DFT results

1. Mg₃Zn₃Se₅O (space group R32, No. 155): PBEsol (remark: doubtful: the cell and its end members may not have kept one structure) energy of mixing from MgZnO2 and MgZnSe2 in the P-6m2 structure 116.1 meV/atom